First-principles data

Within MACE-MPA-0 (machine-learned potential), rhombohedral La4Zr3O12 [R-3, #148] (+3% [11-20]/[0001] shear strain) is found to have an energy relative to the unstrained structure of 2.803 meV atom⁻¹ and a shear stress component of 2.116 GPa.

KNbO3 [Pm-3m] (-2.25% biaxial strain in the (110) plane, other dimensions held) was studied in DFT-PBE, where its energy relative to the unstrained structure equals 19.88 meV atom⁻¹ and its average of the two in-plane principal stresses (tension taken as positive) equals -10.76 GPa.

Fe3Co [Cmmm] (-1.5% uniaxial strain along [010]) was studied in SevenNet-l3i5 (machine-learned potential), where its energy relative to the unstrained structure equals 0.504 meV atom⁻¹ and its uniaxial tensile stress (negative in compression) equals -0.484 GPa.

Within PET-MAD-S 1.6 (machine-learned potential), Si4Ge3C [P-43m] (+3% biaxial strain in the (001) plane) is found to have an energy relative to the unstrained structure of 16.60 meV atom⁻¹ and an average of the two in-plane principal stresses (tension taken as positive) of 4.777 GPa.

trigonal Hf2ZrNb3N6 [P3m1, #156] ((0001) biaxial strain, ε = +2%) was studied in MACE-MPA-0 (machine-learned potential), where its energy relative to the unstrained structure equals 8.397 meV atom⁻¹ and its average of the two in-plane principal stresses (tension taken as positive) equals 5.894 GPa.

Within MACE-MPA-0 (machine-learned potential), HfNbTi2O8 [Pmmm] (-1% biaxial strain in the (100) plane) is found to have an energy relative to the unstrained structure of 2.021 meV atom⁻¹ and an average of the two in-plane principal stresses (tension taken as positive) of -2.814 GPa.

SiGeN2O [P21] (+1% biaxial strain in the (100) plane) was studied in DFT-PBEsol, where its energy relative to the unstrained structure equals 1.622 meV atom⁻¹ and its average of the two in-plane principal stresses (tension taken as positive) equals 2.224 GPa.

Within PET-OMAD-S (machine-learned potential), W5Si3 [I4/mcm] (+1% uniaxial strain along [001]) is found to have an energy relative to the unstrained structure of 1.345 meV atom⁻¹ and a uniaxial tensile stress (negative in compression) of 2.948 GPa.

Within PET-OMat-S (machine-learned potential), wurtzite InN [P63mc] (-1.5% biaxial strain in the (10-10) plane) is found to have an energy relative to the unstrained structure of 4.771 meV atom⁻¹ and an average of the two in-plane principal stresses (tension taken as positive) of -3.188 GPa.

Within rigid-ion Morse (force field), rhombohedral MgZn5O6 [R3, #146] ((0001) biaxial strain, ε = +2%) is found to have an energy relative to the unstrained structure of 4.382 meV atom⁻¹ and an average of the two in-plane principal stresses (tension taken as positive) of 2.776 GPa.

cubic NbFeCoSi [F-43m, #216] (uniaxial strain ε = +3% along [110]) was studied in CHGNet 0.3.0 (machine-learned potential), where its energy relative to the unstrained structure equals 0.836 meV atom⁻¹ and its uniaxial tensile stress (negative in compression) equals 1.877 GPa.

rhombohedral BaTiO3 (under biaxial strain of +3% in the (0001) plane, other dimensions fixed) was studied in PET-MAD-S 1.6+D3(BJ) (machine-learned potential), where its energy relative to the unstrained structure equals 21.08 meV atom⁻¹ and its average of the two in-plane principal stresses (tension taken as positive) equals 8.057 GPa.

Within DFT-PBEsol, tetragonal ordered PbHf0.5Zr0.5O3 [I4mm, #107] ((110) biaxial strain, ε = -1%) is found to have an energy relative to the unstrained structure of 2.891 meV atom⁻¹ and an average of the two in-plane principal stresses (tension taken as positive) of -3.080 GPa.

Within DFT-PBE, In4Ga3P2As5 [R3m] (+2.4% biaxial strain in the (0001) plane) is found to have an energy relative to the unstrained structure of 10.21 meV atom⁻¹ and an average of the two in-plane principal stresses (tension taken as positive) of 2.546 GPa.

Within MACE-MPA-0 (machine-learned potential), hexagonal Mg2ZnO3 [P-6m2, #187] (uniaxial strain ε = +2.4% along [1-100]) is found to have an energy relative to the unstrained structure of 1.682 meV atom⁻¹ and a uniaxial tensile stress (negative in compression) of 2.019 GPa.

Within DFT-PBEsol, epsilon-FeSi [P213, #198] (under biaxial strain of +2% in the (111) plane, other dimensions fixed) is found to have an energy relative to the unstrained structure of 14.47 meV atom⁻¹ and an average of the two in-plane principal stresses (tension taken as positive) of 10.45 GPa.